[r2SCAN+rVV10//rev-vdW-DF2] HI adsorbed on Ru(0001) precovered with 1.3 dmbd per nm², 1.59 nm² cell, dmbd: 2,3-dimethylbutadiene (remark: the same calculation in rev-vdW-DF2 missed its lab check on clean surfaces; an adsorbed state may be short-lived; the clean surface's cell may differ in width): ΔE_ads relative to the clean surface (positive = weaker adsorption) = 0.05 eV